formula  symmetry  method  magnetic moment per atom [μB/atom]
Gd2SiI2  P-3m1  r2SCAN+rVV10  0.00
MnRh2O4  Fd-3m  r2SCAN+U  0.00
CrF2  P21/c  r2SCAN+U  1.33